Calculated properties

When HfPt₂Si₂ [No. 139] (keeping the HfNi₂Si₂ lattice) is calculated with r2SCAN, the average nearest-neighbor distance ⟨dNN⟩ is 2.316 Å and the mean bond length between the Pt site and its 4 nearest neighbours is 2.314 Å.

When In₂Al₃N₃P₂ [No. 160] is calculated with LDA, the formation energy is -0.55 eV/atom.